Computed values

Task: estimate the HSE06 result for As4O8 (C2/c).
Answer: computed minimum direct band gap 5.12 eV and bandgap calculated with spin–orbit coupling (SOC) 4.89 eV